{"compound": "Si", "space_group": "Fd-3m", "system": "intrinsic stacking fault on (111), under 2% compressive biaxial strain in the plane", "method": "PBEsol on r²SCAN geometries", "remark": "not checked against measurements", "fault energy [mJ/m²]": 10.2}